{"compound": "interstitial O in amorphous In-Ga-Zn-O with an In:Ga:Zn atomic ratio of 10:1:1", "system": "at a site where it rests at charge 0 as a peroxide ion, with O bonded to In at 2.13 Å, In at 2.20 Å, and O bonded to In at 2.14 Å, In at 2.29 Å, In at 2.47 Å, Fermi level at the conduction band minimum, against ½O2", "method": "HSE06 (relaxed in HSE06)", "remark": "a learned potential made the glass; not checked against measurements, and a related check on crystals missed; one site in one model", "formation energy at charge 0 [eV]": 1.08, "formation energy at charge -1 [eV]": 0.36, "formation energy at charge -2 [eV]": -0.48}
{"compound": "the aqueous cleavage of the Si-Si bond of Si(SiH3)2(OH)-SiH3 (a cluster model of silicon) by water (helped by ethylenediamine)", "system": "3 further explicit waters, etchant at 1 mol/L, associative path", "method": "PBE0-D3(BJ)/SMD//B3LYP-D4", "remark": "this method missed its lab check", "G(reactant complex) − G(separated reactants) at 25 °C [kJ mol⁻¹]": -5.1, "ΔG_TS1 referenced to the separate reactants (Si–O bond making and H transfer, T = 25 °C) [kJ mol⁻¹]": 40.1, "Gibbs free energy of the first intermediate (adduct) relative to the separated reactants at 25 °C [kJ mol⁻¹]": 28.9, "G_TS2 − ΣG(isolated reactants) at 25 °C (cleavage of the Si–Si bond and transfer of H) [kJ mol⁻¹]": 38.9, "relative Gibbs energy ΔG of INT2 (bond cleaved, incoming group bound to the central atom, 25 °C, separated reactants as zero) [kJ mol⁻¹]": 19.9, "free energy of the H-transfer transition state TS3 relative to the isolated reactants at 25 °C [kJ mol⁻¹]": 25.7}
{"compound": "Si3N4 (amorphous, 4.3 F and 4.3 NH per nm² of surface)", "system": "reaction N-H* + RuO4 → N-RuO3(OH)*, 1.16 nm² supercell, gas pressure 10 Pa", "method": "transition-state theory on optB88-vdW//r²SCAN+rVV10", "remark": "r2SCAN+rVV10 missed its lab check on sticking probabilities; a lower path may exist; its edge-sharing tetrahedra may be unusually reactive; one patch of a glass that a learned potential made; the slab has a lower form; with estimated vibrations", "log10 of the forward rate constant from the adsorbed state (s⁻¹) at 250 °C": -6.7}
{"compound": "gaseous MoOCl(OiPr)⁺", "system": "doublet, cation of: chloro(isopropoxo)oxomolybdenum", "method": "ωB97X-D3(BJ)", "zero-point vibrational energy [eV]": 2.815}
{"compound": "OH-terminated amorphous SiO2 (4.1 OH nm⁻²)", "system": "band of the antisymmetric deformation of CH3 bonded to Si (4 modes per cell) at the reacting site after the step O-H* + O-SiMe2(NMe2)* → (O)2SiMe2* + HNMe2 (earlier: SiMe2(NMe2)2 binds at O-H and loses NMe2 as HNMe2), 1.5 nm² supercell", "method": "GGA-PBEsol", "remark": "not checked against measurements; one small patch, and a learned potential made the glass; the product may have lower forms; rough, from few k-points", "infrared intensity per cell, sum of the two in-plane polarizations [km/mol]": 12}
{"compound": "aqueous cleavage of the Ge-S bond of Ge(OH)3-SGeH3 (a cluster model of sulfur-passivated germanium) by HF with H3O⁺", "system": "associative mechanism, 3 additional explicit waters, preformed etchant complex at 1 mol/L", "method": "ωB97M-V/SMD//B3LYP-D4", "remark": "this method missed its lab check", "electronic energy of the post-reactive complex measured from the reactants at infinite separation [kJ mol⁻¹]": -27.9}
{"compound": "B at the Σ5 (310)[001] symmetric tilt grain boundary of Rh (fcc)", "system": "interstitial impurity, 1.09 impurity atoms per nm²", "method": "r²SCAN", "minimum B-Rh distance [Å]": 2.07, "q_Bader(B solute) [e]": 0.21, "change in grain boundary normal expansion with respect to the clean boundary [Å]": 0.05}
{"compound": "Al(C2H5)2Cp adsorbed on Al/Co-terminated CoAl(110)", "method": "rev-vdW-DF2", "smallest bond length between Al of the adsorbate and Co of the surface [Å]": 2.42, "shortest adsorbate-surface Al-Al bond length [Å]": 2.57, "smallest bond length between C of the adsorbate and Co of the surface [Å]": 2.06, "smallest bond length between C of the adsorbate and Al of the surface [Å]": 2.24, "maximum Al-C bond length within the adsorbate [Å]": 2.26, "longest C-C bond length in the adsorbate [Å]": 1.54}
{"compound": "polar orthorhombic (Pca21) HfO2 with Lu on 12.5% of the cation sites and compensating vacancies on 3.12% of the O sites", "system": "0 GPa, Hf28Lu4O62 quasirandom supercell, single configuration", "method": "r²SCAN+rVV10", "remark": "not checked against measurements", "mean electronic dielectric constant": 4.60}
{"compound": "amorphous SiOCN containing 11 atomic percent hydrogen (modeled as Si40O40N18C10H14)", "system": "reaction Si-N + NH3 → Si-NH2 + H-N of one molecule with one Si-N bond, Si–N scission at a site chosen as representative, 1.73 Å bond, target Si bound to 2 O, 1 N and 1 C, leaving-group N shared by 3 Si with its other bonds at 116° and 118° to the cleaved one", "method": "PBE0-D3(BJ) on r²SCAN+rVV10 geometries", "remark": "the glass is a bond-switching model; the attacked bond doesn't fully break", "theoretical zone-centre energy gap of the cell at the product geometry [eV]": 5.91}
{"compound": "LuB12", "space_group": "Fm-3m", "system": "r2SCAN structure", "method": "HSE06 + Boltzmann transport with a constant mean free path", "remark": "not checked against measurements", "transverse orbital magnetoresistance Δρ/ρ at Bλ = 100 T nm (averaged over three axes) [%]": 0.31, "transverse orbital magnetoresistance Δρ/ρ at Bλ = 1000 T nm (averaged over three axes) [%]": 14, "longitudinal orbital magnetoresistance Δρ/ρ at Bℓ = 100 T nm, averaged over three axes [%]": 0.15, "longitudinal orbital magnetoresistance Δρ/ρ at Bℓ = 1000 T nm, averaged over three axes [%]": 5.3}
{"compound": "gaseous Hf(NMe2)(OiPr)", "system": "name: (dimethylamido)(isopropoxo)hafnium", "method": "ωB97M-V//ωB97X-D3(BJ)", "remark": "not checked against measurements", "EA (adiabatic) [eV]": 0.03}
{"compound": "Si adatom layer on the Al-terminated (001) face of the θ phase, CuAl2", "system": "1.46 nm² surface supercell", "method": "rev-vdW-DF2", "remark": "not checked against measurements; at best metastable in rev-vdW-DF2", "average formation energy per adsorbate at a coverage of 16.4 nm⁻², relative to gas-phase SiH4 and H2 [eV]": 0.04, "average formation energy per adsorbate at a coverage of 17.8 nm⁻², relative to gas-phase SiH4 and H2 [eV]": 0.10}
{"compound": "amorphous Al2O3 with 7.2 F per nm²", "system": "surface Al atom (bonded to F and 3 O, and to F of the adsorbate; 1.3 Å below the adsorbate-free surface's top heavy atom) beside reacted XeF2 (split into Xe (with no bond to the surface) and 2 × F (on Al)), coverage 0.90 per nm²", "method": "PBEsol ΔSCF on r²SCAN+rVV10 geometries", "remark": "its lab check passed, but had no case like this; one small patch, and a learned potential made the glass; the surface is metastable, as it has a lower form; its calibration, in a metal, may not carry over; other products may be lower", "EB(Al 2p3/2) (adsorbate-free surface E_vac = 0, calibrated to one experimental line) [eV]": 81.26}
{"compound": "(110) face of molybdenum with a half monolayer of atomic oxygen adsorbed in threefold hollow positions (2×1 periodicity)", "system": "RuO4 adsorbed, 1.12 nm² surface unit cell", "method": "optB88-vdW//r²SCAN+rVV10", "remark": "not checked against measurements; includes a rearrangement of the surface; the adsorbed molecule has a nearly broken bond", "molecular adsorption energy (negative if bound) [eV]": -6.40}
{"compound": "hydroxylated monoclinic HfO2(-111) surface (2.3 terminal OH/nm², 2.3 bridging OH/nm²)", "system": "surface O atom (bonded to 3 Hf, and to Hf of the adsorbate; 1.1 Å below the adsorbate-free surface's top heavy atom) beside the adsorbed product of the step O-Hf(C5H5)(NMe2)2* + O3 → O-Hf(C5H5)(NMe2)(NMeCH2-OOOH)* (earlier: HfCp(NMe2)3 binds at O-H and loses NMe2 as HNMe2), surface concentration Γ = 0.76 nm⁻²", "method": "HSE06 ΔSCF on r²SCAN+rVV10 geometries", "remark": "its lab check passed, but had no case like this; the product may have lower forms", "EB(O 1s) (adsorbate-free surface E_vac = 0, calibrated to one experimental line) [eV]": 535.16, "O 1s BE shift from the substrate signal [eV]": -0.04}
{"compound": "gas-phase dissociative ionization e⁻ + TeH(OEt) → Te(OEt) + H⁺ + 2 e⁻", "method": "ωB97M-V//ωB97X-D3(BJ)", "remark": "not checked against measurements", "minimum energy thermochemically required for the reaction at 0 K [eV]": 16.05}
{"compound": "(2×1) Si(100) with one chlorine atom chemisorbed on each atom of the surface dimers", "system": "etch step (*Si)2SiCl2 + HF(g) → (*Si)SiCl2F + *SiH (HF breaking the Si-Si back bond; once the site has reacted with 1 Cl2), 1.18 nm² supercell", "method": "HSE06-D3(BJ)//r²SCAN+rVV10", "remark": "r2SCAN+rVV10 missed its lab check on barriers; includes the strain of a crowded layer", "forward barrier from the adsorbed state [eV]": 1.25, "transition-state energy relative to the separated reactants [eV]": 1.11, "reverse activation barrier [eV]": 2.71, "Ea,overall (largest value of later-state energy minus earlier-state energy) [eV]": 1.25}
{"compound": "amorphous WO3 with 4.1 OH/nm² (model of the native oxide on W)", "system": "reaction O-[C5H13O2Si]* + Hf(NMe2)4 → O-Hf(NMe2)3* + [C5H13O2Si]NMe2 (Hf(NMe2)4 = tetrakis(dimethylamido)hafnium) at a full inhibitor layer of trimethoxy(propyl)silane (bound by Si(nPr)(OMe)3 + H* → SiC5H13O2* + CH4O; 2.0 per nm²), less one molecule per cell,, 1.46 nm² surface unit cell", "method": "rev-vdW-DF2//r²SCAN+rVV10", "remark": "not checked against measurements; one patch of a glass that a learned potential made", "ΔE, separated reactants → adsorbed products [eV]": -0.26}
{"compound": "clean (0001) facet of Ru", "system": "tetrakis(dimethylamido)hafnium adsorbed on a full inhibitor layer of trimethylamine (bound by NMe3 → C3H8N* + ½ H2; 3.2 per nm²), less one molecule per cell,, 1.57 nm² supercell, gas pressure 10 Pa", "method": "transition-state theory on r²SCAN+rVV10", "remark": "not checked against measurements; with estimated vibrations", "log10 of the equilibrium fractional coverage by the intact molecule at 250 °C, ignoring reactions": -5.6}
{"compound": "polar orthorhombic (Pca21) ZrO2 with La on 3.12% of the cation sites, Y on 3.12% of the cation sites and compensating vacancies on 1.56% of the O sites", "system": "stress-free, one quasi-random Zr30LaYO63 cell, uniform polarization reversal with the polar and spacer layers swapping roles", "method": "r²SCAN+rVV10", "remark": "this method missed its lab check; real films switch at far lower fields", "intrinsic switching field from the maximum slope of the energy path, forward [MV/cm]": 8.1, "intrinsic coercive field for backward switching, from the steepest slope of the energy path [MV/cm]": 6.8}
{"compound": "adsorbed C atom on RhAl(110) with mixed Al–Rh termination", "system": "lowest-energy site at a coverage of 1.3 C/nm²", "method": "rev-vdW-DF2", "vertical offset of C above the highest atoms of the clean substrate [Å]": 1.03, "nearest C–Rh separation [Å]": 1.86, "C Bader charge [e]": -0.69}
{"compound": "MgCl2(10-14) slab", "system": "reaction Mg* + CO(g) → Mg(CO)* at a top Mg atom (originally bonded to 5 Cl), surface unit cell of 1.56 nm²", "method": "RPBE//r²SCAN+rVV10", "remark": "not checked against measurements", "ligand uptake energy (negative = exothermic) [eV]": -0.13}
{"compound": "TaSi2 (tantalum silicide)", "space_group": "P6222", "system": "Ta on Si's site paired with one Si vacancy", "method": "r²SCAN", "remark": "this method missed its lab check on diffusion in compounds", "migration barrier perpendicular to the c axis [eV]": 2.49, "Q⊥c (formation plus migration), stoichiometric crystal at 300 °C [eV]": 6.44, "migration energy along the c axis [eV]": 1.68, "activation enthalpy for diffusion parallel to c, ΔHf + ΔHm, at stoichiometry and 300 °C [eV]": 5.63}
{"compound": "zinc-blende GaAs", "space_group": "F-43m", "system": "F on As's site, charge +2, F relaxed off the site", "method": "r²SCAN", "F displacement from the ideal lattice site [Å]": 0.80}
{"compound": "indium gallium oxide (amorphous, 1 In per 1 Ga)", "system": "O atom (neighbours Ga at 1.86 Å (which has 3 O), Ga at 1.94 Å (5 O), In at 2.07 Å (7 O); 3.32 Å from the defect) at an O vacancy (charge 0; the missing O was bonded to 1 In and 2 Ga; nearest metals Ga at 1.6 Å, In at 1.6 Å, Ga at 2.7 Å, Ga at 3.0 Å and In at 3.2 Å)", "method": "LAK with a full core hole on r²SCAN geometries", "remark": "such values missed their lab check; a learned potential made the glass", "O K-edge XAS onset shift vs. the same atom in the defect-free structure [eV]": -0.36, "defect-induced shift of the same atom's O K-edge absorption centroid [eV]": -0.09}
{"compound": "ScGe2", "space_group": "Cmcm", "system": "r2SCAN structure, axes c < a < b", "method": "r²SCAN+SOC + Boltzmann transport with a constant relaxation time", "remark": "the same calculation in r2SCAN missed its lab check on Hall coefficients for a constant mean free path; a component's sign depends on the scattering that is assumed; so anisotropic that a polycrystal's value can lie far from the mean", "ordinary low-field Hall coefficient RH for B ∥ a at 295 K (negative for electrons) [×10⁻¹⁰ m³/C]": 0.139, "normal Hall coefficient at 295 K (low field along b, negative for n-type conduction) [×10⁻¹⁰ m³/C]": -0.368, "ordinary part of the weak-field Hall coefficient at 295 K for H//c (RH < 0 if electron-like) [×10⁻¹⁰ m³/C]": 1.36, "ordinary RH at 295 K (low-field limit, directional average, negative if electron-like) [×10⁻¹⁰ m³/C]": 0.377}
{"compound": "gas-phase ligand exchange Al(CH3CH(CH3)O)(CH3)2 + AlCl3 → Al(CH3)2Cl + Al(CH3CH(CH3)O)Cl2", "method": "collision theory for hard spheres 5 Å across", "remark": "not checked against measurements; no saddle was found, and the real rate may be far lower; the pair may be trapped as a complex", "decadic logarithm of an upper limit on the reaction rate constant in cm³ per molecule per second at 100 °C in the high-pressure limit": -9.6, "decadic logarithm of an upper limit on the reaction rate constant in cm³ per molecule per second at 200 °C in the high-pressure limit": -9.5, "decadic logarithm of an upper limit on the reaction rate constant in cm³ per molecule per second at 300 °C in the high-pressure limit": -9.5, "decadic logarithm of an upper limit on the reaction rate constant in cm³ per molecule per second at 400 °C in the high-pressure limit": -9.5}
{"compound": "antiparallel bilayer of GaSe-type AlTe on InSe in AbbA BaaB stacking", "system": "stacking listed bottom to top, anions in uppercase, layers strained to a common in-plane lattice constant", "method": "r²SCAN+rVV10", "remark": "not checked against measurements", "spacing of the atomic planes bounding the van der Waals gap [Å]": 3.391, "electrostatic potential difference (vacuum above minus vacuum below) [mV]": 107.6, "interlayer shear frequency ωS in the rigid-layer model [cm-1]": 12.1, "interlayer breathing mode of rigid layers [cm-1]": 23.7, "2D electron density lost by the bottom layer to the top layer [×10¹² cm⁻²]": -2.70}
{"compound": "adsorbed platinum cluster of 6 atoms on single-layer WSe2", "system": "lowest-energy structure found, unreacted with the surface", "method": "HSE06+D3(BJ)//r²SCAN+rVV10", "remark": "the same calculation in r2SCAN+rVV10 missed its lab check; the program warned about an electronic state", "energy gain per atom on clustering of isolated adatoms (positive if clustering is favorable) [eV]": 1.00, "cluster binding energy per atom with respect to atoms in vacuum (> 0 if bound) [eV]": 3.69, "fragmentation energy into adsorbed clusters of 4 and 2 atoms [eV]": 2.20}
{"compound": "Hf-Ga compound HfGa2", "space_group": "I41/amd", "system": "r²SCAN geometry", "method": "r²SCAN+SOC", "ρ₀λ product along a (constant mean free path approximation) [×10⁻¹⁶ Ω m²]": 16.1, "ρ₀λ product along c (constant mean free path approximation) [×10⁻¹⁶ Ω m²]": 29.5, "resistivity × mean free path (constant MFP, based on direction-averaged conductivity) [×10⁻¹⁶ Ω m²]": 19.0}
{"compound": "CoSi2", "space_group": "Fm-3m", "system": "off-center Mo on Co's site", "method": "r²SCAN + defect scattering theory", "remark": "not checked against measurements", "residual resistivity per atomic percent in the dilute limit [μΩ cm per at.%]": 22.1}